First-principles data

Task: estimate the rev-vdW-DF2 result for a cluster of 6 Mg atoms on Si(111) with each top Si atom bonded to one CH3 (lowest form found, unreacted with the surface) (remark: the same calculation in r2SCAN+rVV10 missed its lab check; a larger cell may hold a lower, longer shape; the heaped form may be barely stable, or a saddle).
Answer: energy per atom to break the cluster up completely into isolated adatoms on the surface 0.25 eV, single-atom removal energy, referenced to an isolated adatom on the surface 0.33 eV, E/atom above the bulk metal 1.00 eV, Eb/n relative to isolated gas-phase atoms (positive = bound) 0.37 eV, splitting energy into 4-atom + 2-atom adsorbed clusters 0.53 eV and splitting energy into 3-atom + 3-atom adsorbed clusters 0.81 eV

Q: What does DFT-PBEsol give for a 6-atom Rh cluster on bare hexagonal La2O3(0001) (lowest form found, unreacted with the surface) (remark: the same calculation in r2SCAN+rVV10 missed its lab check)?
A: The energy per atom to break the cluster up completely into isolated adatoms on the surface is 1.60 eV, the single-atom removal energy, referenced to an isolated adatom on the surface is 2.32 eV, the E/atom above the bulk metal is 1.96 eV, the Eb/n relative to isolated gas-phase atoms (positive = bound) is 4.71 eV, the splitting energy into 4-atom + 2-atom adsorbed clusters is 3.69 eV and the splitting energy into 3-atom + 3-atom adsorbed clusters is 4.55 eV.

Task: estimate the rev-vdW-DF2 result for a 6-atom Re cluster on α-cristobalite SiO2(101) with 4.9 single silanols per nm² (lowest form found, unreacted with the surface) (remark: the same calculation in r2SCAN+rVV10 missed its lab check; may include a change of the surface itself; rests on an intact structure that is metastable against reacting with the surface; a cluster reacted with the surface in this method).
Answer: energy per atom to break the cluster up completely into isolated adatoms on the surface 4.54 eV, single-atom removal energy, referenced to an isolated adatom on the surface 7.71 eV, E/atom above the bulk metal 3.28 eV, Eb/n relative to isolated gas-phase atoms (positive = bound) 4.81 eV, splitting energy into 4-atom + 2-atom adsorbed clusters 8.00 eV and splitting energy into 3-atom + 3-atom adsorbed clusters 9.35 eV

Q: What does r2SCAN+rVV10 give for cluster of 5 Re atoms on Co(0001) (lowest form found, unreacted with the surface) (remark: this method missed its lab check)?
A: The energy per atom to break the cluster up completely into isolated adatoms on the surface is 1.64 eV, the E/atom above the bulk metal is 2.00 eV, the Eb/n relative to isolated gas-phase atoms (positive = bound) is 5.96 eV and the splitting energy into 3-atom + 2-atom adsorbed clusters is 2.74 eV.

Q: What does RPBE give for an adsorbed tin cluster of 2 atoms on clean TaC(100) (lowest form found, unreacted with the surface) (remark: the same calculation in r2SCAN+rVV10 missed its lab check)?
A: The energy per atom to break the cluster up completely into isolated adatoms on the surface is 0.07 eV, the single-atom removal energy, referenced to an isolated adatom on the surface is 0.14 eV and the Eb/n relative to isolated gas-phase atoms (positive = bound) is 2.93 eV.

Task: estimate the rev-vdW-DF2 result for a cluster of 2 Ru atoms on a MoTe2 monolayer (lowest form found, unreacted with the surface) (remark: the same calculation in r2SCAN+rVV10 missed its lab check; an atom lies within the surface; includes the cost of raising sunken adatoms to the surface; rests on an intact structure that is metastable against reacting with the surface; a cluster changed between flat and heaped in this method; the flat form isn't level).
Answer: energy per atom to break the cluster up completely into isolated adatoms on the surface -1.25 eV and single-atom removal energy, referenced to an isolated adatom on the surface -2.51 eV

Q: What does rev-vdW-DF2 give for Pd3 adsorbed on single-layer 1T-SnS2 (lowest form found, unreacted with the surface) (remark: the same calculation in r2SCAN+rVV10 missed its lab check; rests on an intact structure that is metastable against reacting with the surface)?
A: The energy per atom to break the cluster up completely into isolated adatoms on the surface is -0.31 eV, the single-atom removal energy, referenced to an isolated adatom on the surface is -0.36 eV, the E/atom above the bulk metal is 0.92 eV and the Eb/n relative to isolated gas-phase atoms (positive = bound) is 3.10 eV.

Task: estimate the DFT-PBEsol result for an adsorbed antimony cluster of 3 atoms on clean ZrN(100) (lowest form found, unreacted with the surface) (remark: the same calculation in r2SCAN+rVV10 missed its lab check).
Answer: energy per atom to break the cluster up completely into isolated adatoms on the surface -0.20 eV and Eb/n relative to isolated gas-phase atoms (positive = bound) 3.31 eV

Q: What does RPBE give for a 5-atom Ti cluster on the bare (001) surface of tetragonal, β-Mo2N-type W2N (lowest form found, unreacted with the surface) (remark: the same calculation in r2SCAN+rVV10 missed its lab check; the intact adatom is only metastable; a larger cell may hold a lower, longer shape; rests on an intact structure that is metastable against reacting with the surface; the surface is metastable, as it has a lower form)?
A: The energy per atom to break the cluster up completely into isolated adatoms on the surface is 0.44 eV and the single-atom removal energy, referenced to an isolated adatom on the surface is 0.31 eV.

Q: What does r2SCAN+rVV10 give for a 5-atom Re cluster on bare NiAl(110) (lowest form found, unreacted with the surface) (remark: this method missed its lab check; the program warned about an electronic state)?
A: The energy per atom to break the cluster up completely into isolated adatoms on the surface is 1.64 eV, the single-atom removal energy, referenced to an isolated adatom on the surface is 1.52 eV, the E/atom above the bulk metal is 2.22 eV, the Eb/n relative to isolated gas-phase atoms (positive = bound) is 5.74 eV and the splitting energy into 3-atom + 2-atom adsorbed clusters is 3.16 eV.

Q: What does HSE06+D3(BJ)//r2SCAN+rVV10 give for an adsorbed iridium cluster of 4 atoms on clean monoclinic WO3(001) (lowest form found, unreacted with the surface) (remark: the same calculation in r2SCAN+rVV10 missed its lab check; an atom lies within the surface; the program warned about an electronic state)?
A: The energy per atom to break the cluster up completely into isolated adatoms on the surface is 1.28 eV.

Q: What does RPBE give for a 6-atom Fe cluster on Ir(111) (lowest form found, unreacted with the surface) (remark: the same calculation in r2SCAN+rVV10 missed its lab check; its magnetic state differs between methods)?
A: The energy per atom to break the cluster up completely into isolated adatoms on the surface is 0.17 eV, the single-atom removal energy, referenced to an isolated adatom on the surface is 0.31 eV, the E/atom above the bulk metal is 0.31 eV, the Eb/n relative to isolated gas-phase atoms (positive = bound) is 3.96 eV, the splitting energy into 4-atom + 2-atom adsorbed clusters is 0.59 eV and the splitting energy into 3-atom + 3-atom adsorbed clusters is 0.66 eV.

Q: What does r2SCAN+rVV10 give for cluster of 5 Nb atoms on Rh(111) (lowest form found, unreacted with the surface) (remark: this method missed its lab check; the program warned about an electronic state; the slab's magnetism may be an artefact)?
A: The energy per atom to break the cluster up completely into isolated adatoms on the surface is -0.26 eV, the single-atom removal energy, referenced to an isolated adatom on the surface is -0.08 eV, the E/atom above the bulk metal is 0.19 eV, the Eb/n relative to isolated gas-phase atoms (positive = bound) is 6.57 eV and the splitting energy into 3-atom + 2-atom adsorbed clusters is -0.11 eV.

Q: What does rev-vdW-DF2 give for the Co cluster of 2 atoms on β-Si3N4(10-10) carrying 4.5 NH2/nm² and 4.5 NH/nm² (lowest form found, unreacted with the surface) (remark: the same calculation in r2SCAN+rVV10 missed its lab check; may include a change of the surface itself; an atom lies within the surface)?
A: The energy per atom to break the cluster up completely into isolated adatoms on the surface is 1.09 eV and the single-atom removal energy, referenced to an isolated adatom on the surface is 2.18 eV.

Q: What does RPBE give for a 3-atom Ir cluster on bare NiSi(010), in the setting Pnma, whose b is the shortest axis (lowest form found, including any reaction with the surface) (remark: the same calculation in r2SCAN+rVV10 missed its lab check; may include a change of the surface itself; it reacts with the surface, and a lower structure may well be missing; the thin slab distorts; the surface is metastable, as it has a lower form)?
A: The energy per atom to break the cluster up completely into isolated adatoms on the surface is 0.03 eV.

Task: estimate the HSE06+D3(BJ)//r2SCAN+rVV10 result for a 2-atom Re cluster on bare GaN(10-10) (lowest form found, unreacted with the surface) (remark: the same calculation in r2SCAN+rVV10 missed its lab check; rests on an intact structure that is metastable against reacting with the surface).
Answer: energy per atom to break the cluster up completely into isolated adatoms on the surface 1.26 eV, single-atom removal energy, referenced to an isolated adatom on the surface 2.52 eV and Eb/n relative to isolated gas-phase atoms (positive = bound) 4.12 eV

Q: What does RPBE give for cluster of 6 Nb atoms on Cu(100) (lowest form found, unreacted with the surface) (remark: the same calculation in r2SCAN+rVV10 missed its lab check)?
A: The energy per atom to break the cluster up completely into isolated adatoms on the surface is 1.92 eV, the single-atom removal energy, referenced to an isolated adatom on the surface is 2.54 eV, the E/atom above the bulk metal is 1.24 eV, the Eb/n relative to isolated gas-phase atoms (positive = bound) is 5.15 eV, the splitting energy into 4-atom + 2-atom adsorbed clusters is 1.55 eV and the splitting energy into 3-atom + 3-atom adsorbed clusters is 2.35 eV.

Task: estimate the r2SCAN+rVV10 result for a 2-atom Ru cluster on Ge(100)-(2×1):H with one H on each dimer atom (lowest form found, including any reaction with the surface) (remark: this method missed its lab check; an atom lies within the surface; it reacts with the surface, and a lower structure may well be missing).
Answer: energy per atom to break the cluster up completely into isolated adatoms on the surface 0.34 eV

Task: estimate the RPBE result for an adsorbed platinum cluster of 3 atoms on clean RuO2(110) (lowest form found, unreacted with the surface) (remark: the same calculation in r2SCAN+rVV10 missed its lab check; the slab's magnetism may be an artefact).
Answer: energy per atom to break the cluster up completely into isolated adatoms on the surface 0.77 eV, single-atom removal energy, referenced to an isolated adatom on the surface 1.09 eV, E/atom above the bulk metal 1.45 eV and Eb/n relative to isolated gas-phase atoms (positive = bound) 3.38 eV

Task: estimate the r2SCAN+rVV10 result for Bi_2 on θ-TaN(0001) terminated by 1 ML NH at the next N sites (lowest form found, unreacted with the surface) (remark: this method missed its lab check; the intact adatom is only metastable; the program warned about an electronic state; the slab's magnetism may be an artefact; an idealized termination).
Answer: energy per atom to break the cluster up completely into isolated adatoms on the surface 0.96 eV and single-atom removal energy, referenced to an isolated adatom on the surface 1.92 eV

Task: estimate the DFT-PBEsol result for a 6-atom Pt cluster on monolayer MoSe2 (lowest form found, unreacted with the surface) (remark: the same calculation in r2SCAN+rVV10 missed its lab check; the program warned about an electronic state).
Answer: energy per atom to break the cluster up completely into isolated adatoms on the surface 0.93 eV, single-atom removal energy, referenced to an isolated adatom on the surface 1.52 eV, E/atom above the bulk metal 2.05 eV, Eb/n relative to isolated gas-phase atoms (positive = bound) 4.37 eV, splitting energy into 4-atom + 2-atom adsorbed clusters 2.57 eV and splitting energy into 3-atom + 3-atom adsorbed clusters 2.67 eV

Q: What does RPBE give for cluster of 2 Fe atoms on Ti(0001) (lowest form found, unreacted with the surface) (remark: the same calculation in r2SCAN+rVV10 missed its lab check; the slab's magnetism may be an artefact; its magnetic state differs between methods)?
A: The energy per atom to break the cluster up completely into isolated adatoms on the surface is 0.06 eV, the single-atom removal energy, referenced to an isolated adatom on the surface is 0.12 eV, the E/atom above the bulk metal is 0.35 eV and the Eb/n relative to isolated gas-phase atoms (positive = bound) is 3.92 eV.

Task: estimate the r2SCAN+rVV10 result for cluster of 5 Re atoms on Pt(111) (lowest form found, unreacted with the surface) (remark: this method missed its lab check; the program warned about an electronic state).
Answer: energy per atom to break the cluster up completely into isolated adatoms on the surface 1.18 eV, single-atom removal energy, referenced to an isolated adatom on the surface 1.66 eV, E/atom above the bulk metal 1.57 eV, Eb/n relative to isolated gas-phase atoms (positive = bound) 6.39 eV and splitting energy into 3-atom + 2-atom adsorbed clusters 2.36 eV